Q: What does r²SCAN give for GaPt5Mg4 (space group P4/mmm)?
A: The Pt 5d PDOS at E_F (states/eV/Pt atom) is 0.21, the Ga 4s PDOS at E_F (states/eV/Ga atom) is 0.045 and the Ga 4p PDOS at E_F (states/eV/Ga atom) is 0.28.

Q: What does r²SCAN give for Sr2AgAu6Si (space group C2/m)?
A: The Sr 4d PDOS at E_F (states/eV/Sr atom) is 0.44, the Ag 4d PDOS at E_F (states/eV/Ag atom) is 0.046, the Au 5d PDOS at E_F (states/eV/Au atom) is 0.081 and the Si 3p PDOS at E_F (states/eV/Si atom) is 0.49.

Task: estimate the r²SCAN result for Zn4MgLa2Si3 (space group P-4m2).
Answer: La 5d PDOS at E_F (states/eV/La atom) 0.46, La 4f PDOS at E_F (states/eV/La atom) 0.089, Zn 3d PDOS at E_F (states/eV/Zn atom) 0.007 and Si 3p PDOS at E_F (states/eV/Si atom) 0.12

Task: estimate the r²SCAN result for In5La6Ge (space group Cmmm).
Answer: La 5d PDOS at E_F (states/eV/La atom) 0.83, La 4f PDOS at E_F (states/eV/La atom) 0.11, In 5s PDOS at E_F (states/eV/In atom) 0.048, In 5p PDOS at E_F (states/eV/In atom) 0.40, Ge 4s PDOS at E_F (states/eV/Ge atom) 0.045 and Ge 4p PDOS at E_F (states/eV/Ge atom) 0.39

Q: What does r²SCAN give for Sc8GeAs3Se4 (space group R-3m)?
A: The Sc 3d PDOS at E_F (states/eV/Sc atom) is 0.63, the Ge 4s PDOS at E_F (states/eV/Ge atom) is 0.002, the Ge 4p PDOS at E_F (states/eV/Ge atom) is 0.085, the As 4s PDOS at E_F (states/eV/As atom) is 0.003, the As 4p PDOS at E_F (states/eV/As atom) is 0.063 and the Se 4p PDOS at E_F (states/eV/Se atom) is 0.065.

Task: estimate the r²SCAN result for Ga2Zn2La (space group P4/nmm).
Answer: La 5d PDOS at E_F (states/eV/La atom) 0.51, La 4f PDOS at E_F (states/eV/La atom) 0.084, Zn 3d PDOS at E_F (states/eV/Zn atom) 0.013, Ga 4s PDOS at E_F (states/eV/Ga atom) 0.032 and Ga 4p PDOS at E_F (states/eV/Ga atom) 0.30

Task: estimate the r²SCAN result for HfFeAl4 (space group Pmma).
Answer: Hf 5d PDOS at E_F (states/eV/Hf atom) 0.76, Fe 3d PDOS at E_F (states/eV/Fe atom) 0.62 and Al 3p PDOS at E_F (states/eV/Al atom) 0.12

Task: estimate the r2SCAN+rVV10 result for NiLa2Sb2 (space group P63/mmc).
Answer: La 5d PDOS at E_F (states/eV/La atom) 0.22, La 4f PDOS at E_F (states/eV/La atom) 0.019, Ni 3d PDOS at E_F (states/eV/Ni atom) 0.14, Sb 5s PDOS at E_F (states/eV/Sb atom) 0.001 and Sb 5p PDOS at E_F (states/eV/Sb atom) 0.058

Q: What does r²SCAN give for Ca2AgAu3Sn4 (space group P-4m2)?
A: The Ca 3d PDOS at E_F (states/eV/Ca atom) is 0.27, the Ag 4d PDOS at E_F (states/eV/Ag atom) is 0.081, the Au 5d PDOS at E_F (states/eV/Au atom) is 0.095, the Sn 5s PDOS at E_F (states/eV/Sn atom) is 0.060 and the Sn 5p PDOS at E_F (states/eV/Sn atom) is 0.49.

Q: What does r²SCAN give for Pt3La7 (space group P63mc)?
A: The La 5d PDOS at E_F (states/eV/La atom) is 1.07, the La 4f PDOS at E_F (states/eV/La atom) is 0.10 and the Pt 5d PDOS at E_F (states/eV/Pt atom) is 0.12.

Q: What does r²SCAN give for Pt3NiY2Si4 (space group P-4m2)?
A: The Y 4d PDOS at E_F (states/eV/Y atom) is 0.66, the Ni 3d PDOS at E_F (states/eV/Ni atom) is 0.84, the Pt 5d PDOS at E_F (states/eV/Pt atom) is 0.26 and the Si 3p PDOS at E_F (states/eV/Si atom) is 0.33.

Task: estimate the r²SCAN result for Ga2Cu3 (space group C2/m).
Answer: Cu 3d PDOS at E_F (states/eV/Cu atom) 0.094, Ga 4s PDOS at E_F (states/eV/Ga atom) 0.11 and Ga 4p PDOS at E_F (states/eV/Ga atom) 0.30